Calculated properties

Crystal & Space group & Case & Functional & Remark & Transverse orbital magnetoresistance Δρ/ρ (averaged over three axes, with field times mean free path at 100 T nm) [%] & Transverse orbital magnetoresistance Δρ/ρ (averaged over three axes, with field times mean free path at 1000 T nm) [%] & Longitudinal orbital magnetoresistance Δρ/ρ (averaged over three axes, with field times mean free path at 100 T nm) [%] & Longitudinal orbital magnetoresistance Δρ/ρ (averaged over three axes, with field times mean free path at 1000 T nm) [%] \\
\hline
ZrPdGe (zirconium palladium germanide) & Pnma & r²SCAN meta-GGA geometry, axes labelled c, a, b from longest to shortest & HSE06 + Boltzmann transport with a constant mean free path & not checked against measurements; its Fermi surface is small, so slight doping could change this greatly & 6.5 & 210 & 1.0 & 16 \\
Os$_{4}$Al$_{13}$ intermetallic & C2/m & r2SCAN-relaxed structure, b < c < a & LAK + Boltzmann transport with a constant mean free path & not checked against measurements & 2.0 & 49 & 0.94 & 20 \\
BaPd$_{2}$As$_{2}$ (barium palladium arsenide) & I4/mmm & after r2SCAN structural relaxation & r²SCAN + Boltzmann transport with a constant mean free path & not checked against measurements & 5.2 & 75 & 1.9 & 24 \\
AlB2-type CaGa2 & P6/mmm & r2SCAN structure & r²SCAN with spin–orbit coupling + Boltzmann transport with a constant mean free path & not checked against measurements; the lattice has imaginary phonons at 295 K in one or more functionals & 0.45 & 20 & 0.10 & 5.2 \\
Lu$_{5}$Pt$_{3}$ intermetallic & P6$_{3}$/mcm & after r2SCAN structural relaxation & HSE06 + Boltzmann transport with a constant mean free path & not checked against measurements & 2.7 & 67 & 1.2 & 26 \\
gold & - & after r2SCAN structural relaxation & PBEsol + Boltzmann transport with a constant mean free path & not checked against measurements & 0.042 & 2.7 & 0.084 & 5.4 \\
Pd$_{5}$ZnP (palladium zinc phosphide) & P4/mmm & after r2SCAN structural relaxation & LAK + Boltzmann transport with a constant mean free path & not checked against measurements & 1.1 & 34 & 0.40 & 10 \\
ScPtIn & P-62m & r2SCAN structure & HSE06 + Boltzmann transport with a constant mean free path & not checked against measurements & 1.4 & 29 & 0.66 & 10 \\
zirconium silicon telluride & P4/nmm & after r2SCAN structural relaxation & HSE06 + Boltzmann transport with a constant mean free path & not checked against measurements; without dispersion, so weakly bound layers or chains may lie too far apart & 3.4 & 110 & 2.8 & 58 \\
Sr$_{2}$PbGe$_{2}$ (strontium lead germanide) & Cmmm & structure optimized with r2SCAN, axes chosen so that b > c > a & PBEsol + Boltzmann transport with a constant mean free path & not checked against measurements & 2.2 & 51 & 0.50 & 7.8 \\
La3In4Ge & I4/mcm & r2SCAN structure & PBEsol + Boltzmann transport with a constant mean free path & not checked against measurements & 5.9 & 100 & 3.6 & 40 \\
LiMgPdSb (lithium magnesium palladium antimonide) & F$\bar{4}$3m & after r2SCAN structural relaxation & r²SCAN + Boltzmann transport with a constant mean free path & not checked against measurements; the lattice has imaginary phonons at 295 K in one or more functionals & 3.6 & 120 & 3.2 & 37 \\
iridium(IV) oxide & P4$_{2}$/mnm & after r2SCAN structural relaxation & r²SCAN + Boltzmann transport with a constant mean free path & not checked against measurements & 0.22 & 11 & 0.10 & 6.0 \\
YCu$_{2}$Ge$_{2}$ (yttrium copper germanide) & I4/mmm & after r2SCAN structural relaxation & r²SCAN + Boltzmann transport with a constant mean free path & not checked against measurements & 0.92 & 25 & 0.66 & 17 \\
SrPdCd$_{2}$ intermetallic & Cmcm & structure optimized with r2SCAN, axes chosen so that b > c > a & r²SCAN with spin–orbit coupling + Boltzmann transport with a constant mean free path & not checked against measurements & 3.2 & 75 & 1.1 & 19 \\
Mo6SbS8 & R-3 & r2SCAN structure & LAK + Boltzmann transport with a constant mean free path & not checked against measurements & 1.7 & 43 & 0.92 & 23 \\
Zr$_{3}$Rh$_{5}$ intermetallic & Cmcm & r2SCAN-relaxed structure, b < c < a & r²SCAN with spin–orbit coupling + Boltzmann transport with a constant mean free path & not checked against measurements & 2.3 & 47 & 0.65 & 15 \\
SrCu2Sb2 & P4/nmm & r2SCAN structure & HSE06 + Boltzmann transport with a constant mean free path & not checked against measurements & 3.6 & 120 & 0.56 & 8.9 \\
YAg2In & Fm-3m & r2SCAN structure & HSE06 + Boltzmann transport with a constant mean free path & not checked against measurements & 1.8 & 56 & 1.1 & 17 \\
ScPt2Sn & Fm-3m & r2SCAN structure & r²SCAN with spin–orbit coupling + Boltzmann transport with a constant mean free path & not checked against measurements; the lattice has imaginary phonons at 295 K in one or more functionals & 1.3 & 44 & 0.61 & 16 \\
ZrAuGa intermetallic & P$\bar{6}$m2 & after r2SCAN structural relaxation & r²SCAN + Boltzmann transport with a constant mean free path & not checked against measurements & 0.80 & 42 & 0.31 & 12 \\
NbNiB (niobium nickel boride) & Cmcm & r2SCAN-optimized geometry with lattice parameters c < a < b & PBEsol + Boltzmann transport with a constant mean free path & not checked against measurements & 1.4 & 45 & 0.52 & 11 \\
NiHg$_{4}$ intermetallic & Im$\bar{3}$m & after r2SCAN structural relaxation & PBEsol + Boltzmann transport with a constant mean free path & not checked against measurements & 2.1 & 89 & 1.2 & 20 \\
hcp Sr & P63/mmc & r2SCAN structure & LAK + Boltzmann transport with a constant mean free path & not checked against measurements & 3.5 & 87 & 1.5 & 31 \\
Zr$_{5}$Pb$_{3}$Sn intermetallic & P6$_{3}$/mcm & after r2SCAN structural relaxation & LAK + Boltzmann transport with a constant mean free path & not checked against measurements & 4.5 & 86 & 1.8 & 23 \\
Sr$_{2}$Rh intermetallic & Fm$\bar{3}$m & after r2SCAN structural relaxation & PBEsol + Boltzmann transport with a constant mean free path & not checked against measurements; the lattice has imaginary phonons at 295 K in one or more functionals & 0.38 & 24 & 0.65 & 28 \\
ThCr2Si2-type SrPd$_{2}$Sb$_{2}$ & - & after r2SCAN structural relaxation & HSE06 + Boltzmann transport with a constant mean free path & not checked against measurements & 0.74 & 23 & 0.22 & 8.3 \\
orthorhombic palladium monosilicide & - & r²SCAN meta-GGA geometry, axes labelled c, a, b from longest to shortest & r²SCAN + Boltzmann transport with a constant mean free path & not checked against measurements & 1.4 & 31 & 0.51 & 11 \\
Na$_{3}$B$_{20}$ (sodium boride) & Cmmm & r2SCAN-optimized geometry with lattice parameters c < a < b & r²SCAN + Boltzmann transport with a constant mean free path & not checked against measurements & 1.8 & 45 & 0.43 & 8.3 \\
Li$_{2}$RhIn intermetallic & F$\bar{4}$3m & after r2SCAN structural relaxation & LAK + Boltzmann transport with a constant mean free path & not checked against measurements & 0.64 & 22 & 0.21 & 5.1 \\
LaRhSi & P213 & r2SCAN structure & LAK + Boltzmann transport with a constant mean free path & not checked against measurements & 0.64 & 40 & 0.28 & 12 \\
BaNi$_{12}$B$_{6}$ (barium nickel boride) & R$\bar{3}$m & after r2SCAN structural relaxation & r²SCAN + Boltzmann transport with a constant mean free path & not checked against measurements & 2.5 & 49 & 1.1 & 20 \\